First-principles data

the Ce-Mg-Ni compound Ce₂MgNi₂ (P4/mbm) was studied in r²SCAN, where its Fermi-level DOS projected onto Ce 5d orbitals (per eV per Ce atom) equals 0.80, its Fermi-level DOS projected onto Ce 4f orbitals (per eV per Ce atom) equals 1.80 and its Fermi-level DOS projected onto Ni 3d orbitals (per eV per Ni atom) equals 0.20.
Within r²SCAN, the Ba-Ag-Sn compound BaAg₆Sn₆ (Immm) is found to have a DOS at EF with SOC of 0.32 per eV per atom.
Within r²SCAN+rVV10 shifted to the HSE06 gap, C₁₄H₁₁BrN₂O₄ (P1̄) is found to have a calculated absorption threshold measured from the band-gap energy of 0.02 eV, a threshold energy for direct absorption of 10 per micrometer of 2.65 eV, a direct absorption coefficient at 589 nm of 0.00 per μm and a photovoltaic efficiency limit of a 0.5 μm film from direct optical transitions of 9.4 %.
LaAgOS (P4bm) was studied in r²SCAN, where its conduction-band effective mass parallel to the ab plane equals 0.43 m0 and its me* along c equals 0.50 m0.
strontium protactinium sulfide (SrPaS₃) (Pnma) was studied in r²SCAN, where its volume per atom equals 24.9 Å3/atom.
MgH4C4O6 (C2/c) was studied in r²SCAN, where its ΔEf equals -1.16 eV per atom.
the Cr-Fe-Pt compound CrFe₂Pt (I4/mmm) was studied in r²SCAN, where its Fermi-level DOS projected onto Cr 3d orbitals (per eV per Cr atom) equals 0.45, its Fermi-level DOS projected onto Fe 3d orbitals (per eV per Fe atom) equals 0.54 and its Fermi-level DOS projected onto Pt 5d orbitals (per eV per Pt atom) equals 0.14.
Cu₇Se₂S₂ (Cmmm) was studied in r²SCAN, where its L* (CIELAB colour) equals 61, its a* equals -2, its CIELAB b* equals 0.00 and its CIELAB chroma equals 2.